| crystal | symmetry | theory | remark | Ag3Hg2In3Te8–Ag3Hg2In3Se8 mixing energy (P-4 endmembers as reference) [meV per atom] |
|---|---|---|---|---|
| Ag3Hg2In3Te2Se6 | P1 | rMS-RPBEl | doubtful: it includes the strain energy of another functional's geometry | 7.611 |